[r²SCAN+rVV10] monoclinic P21/c ZrO2 co-doped with Si (6.25%) and Sn (6.25%) on the cation sublattice, relaxed lattice parameters and positions (zero stress), one Zr28Si2Sn2O64 SQS, no configurational averaging (remark: the monoclinic phase is strongly distorted; a more distorted form of the stress-free monoclinic phase is lower): mean bond distance of Sn to its bonded neighbours = 2.090 Å